Computed values

LAK gives Sn2CdMgP2As2 (space group P1, no. 1) (uniaxially strained by +3% along [100]) a calculated energy band gap of 1.20 eV.
PBEsol gives In2SiO (space group R-3m) a bulk modulus K of 77 GPa.
r2SCAN+SOC gives SnHgSr (space group P6_3mc, no. 186) a V/N of 29.2 Å³ per atom.
PET-OMAD-S+D3(BJ) (machine-learned potential) gives Ga2SbP (space group P-4m2, no. 115) an energy of mixing ΔE_mix (reference states: GaP and GaSb, both in space group F-43m) of 56.74 meV atom⁻¹.
HSE06 gives Sn2PbCd3Se4Te2 (space group C2, no. 5) a formation energy of -0.46 eV/atom.
rVV10 gives Nb2PdS4Se2 (space group C2/m, no. 12) (uniaxially strained by -1% along [010]) a lowest optical-branch frequency at the BZ center (negative for an imaginary mode) of 73.42 1/cm.
SevenNet-l3i5 (machine-learned potential) gives Ba4TeSe3 (space group R-3m, no. 166) a V/N of 38.9 Å³ per atom.
PBEsol+D3(BJ) gives dehydroxylated pyrophyllite (Al2Si4O11) (space group P-1, no. 2) (ε_biax = +0.75% in the (001) plane) a calculated energy band gap of 4.30 eV.